DFT results

DFT (PBE) gives the (001) rutile HfO2 surface (6.4 Å thick film) a CBM depth below vacuum of 2.24 eV. Measurements on HfO2 (phase not stated) find an electron affinity of 2.5 eV.

DFT-LDA gives a sheet of β-MgCl2 in P-3m1 (3 layers) a CBM depth below vacuum of 2.86 eV.

HSE06@PBE predicts that the (100) GaAl2As3 surface in I-4m2, tetragonal (8.1 Å thick film) has a CBM depth below vacuum of 3.81 eV.

LAK predicts that a nanosheet of ordered WSe1.5Te0.5 in C2/m, monoclinic (N = 2 layers) has a CBM depth below vacuum of 3.86 eV.

r2SCAN meta-GGA gives a (11-20) thin film of ordered Sc0.5Al0.5N (slab thickness ca. 9 Å, Miller indices {110} in the underlying cubic lattice, In substitution at the outermost Al positions) a CBM depth below vacuum of 3.20 eV.

PBE+D3(BJ) predicts that a nanosheet of ordered InTe0.25Se0.25S0.5 (remark: doubtful) has a CBM depth below vacuum of 4.46 eV.

DFT (PBE) gives the (110) GeCSi4 surface in P-1, triclinic (13.8 Å thick film) a CBM depth below vacuum of 4.67 eV.

DFT (PBE) gives a sheet of Ge4H a CBM depth below vacuum of 4.27 eV.

r2SCAN meta-GGA predicts that the (11-20) surface of GaAlNAs in P3m1 (7.2 Å film) has a CBM depth below vacuum of 4.50 eV.

r2SCAN meta-GGA predicts that the (11-20) ordered Sn0.5Ge0.5 surface in R-3m, rhombohedral (hydrogen-terminated film, 8.8 Å thick) has a CBM depth below vacuum of 4.18 eV.

DFT-LDA gives a (110) film of CdO (about 14 Å thick, with Mg for the outermost Cd) a CBM depth below vacuum of 5.05 eV.

HSE06@PBE gives the (110) beta-Li3Sb surface (6.9 Å thick film) a CBM depth below vacuum of 3.26 eV. Experiment gives Li3Sb (hexagonal, P63/mmc) an electron affinity of 2.9 eV (n-type photocathode).

DFT (PBEsol) gives the (001) face of galena (PbS) (11.8 Å thick film) a CBM depth below vacuum of 3.31 eV. Experiment gives PbS (Fm-3m) an electron affinity of 4.6 eV (300 K).

DFT (PBEsol) predicts that the (100) matlockite-type BaFI surface in P4/nmm, tetragonal (11.5 Å thick film) has a CBM depth below vacuum of 1.49 eV.

HSE06@PBE predicts that a nanosheet of ordered Mg0.5Cd0.5I1.5Cl0.5 has a CBM depth below vacuum of 3.65 eV.

DFT (PBEsol) predicts that a (11-20) thin film of Na2HCl (~7 Å thick ({110} of the parent cubic lattice)) has a CBM depth below vacuum of 1.46 eV.